Calculated properties

r2SCAN predicts that R-Nb₂O₅ (biaxially strained by -0.75% in the (100) plane) has a directional harmonic mean hole mass ⟨1/mh*⟩⁻¹ of 1.913 mₑ.